First-principles data

HSE06 gives monoclinic (P21/c) ZrO2 with Sc on 6.25% of the cation sites and F on 3.12% of the anion sites (stress-free, one quasi-random Zr30Sc2O62F2 cell) (remark: not checked against measurements) a shortest pseudocubic lattice parameter of 5.153 Å, an intermediate pseudocubic lattice constant of 5.189 Å and a long-axis lattice parameter of the pseudocubic cell of 5.324 Å. r2SCAN gives antipolar orthorhombic (Pbca) ZrO2 with Ca on 3.12% of the cation sites and compensating vacancies on 1.56% of the O sites (clamped to the polar phase's (001) plane at -2% biaxial strain, in its own lowest orientation, one quasi-random Zr31CaO63 cell) (remark: not checked against measurements) a shortest pseudocubic lattice parameter of 4.974 Å, an intermediate pseudocubic lattice constant of 5.182 Å and a long-axis lattice parameter of the pseudocubic cell of 5.286 Å.